Calculated properties

| crystal | symmetry | method | result |
|---|---|---|---|
| rhombohedral Cr3 H6 K1 O14 S2 | No. 166 | r2SCAN+U | rms displacement along one axis at 298 K (K) 0.117 Å; rms displacement along one axis at 298 K (Cr) 0.070 Å; rms displacement along one axis at 298 K (H) 0.153 Å; rms displacement along one axis at 298 K (S) 0.074 Å; rms displacement along one axis at 298 K (O) 0.095 Å |
| 3R-Lu$_{2}$CCl$_{2}$ | - | r2SCAN+rVV10 | rms displacement at 298 K (Lu, c) 0.075 Å; rms displacement at 298 K (Lu, perpendicular to c) 0.067 Å; rms displacement at 298 K (C, c) 0.081 Å; rms displacement at 298 K (C, perpendicular to c) 0.074 Å; rms displacement at 298 K (Cl, c) 0.085 Å; rms displacement at 298 K (Cl, perpendicular to c) 0.091 Å |